Simulation summary

## PbCl2F (I4/mmm, tetragonal)
r2SCAN meta-GGA results
remark: doubtful: the cell and its end members may not have kept one structure
enthalpy of mixing ΔH_mix from the Fm-3m end members PbF3 and PbCl3: -11.28 meV per atom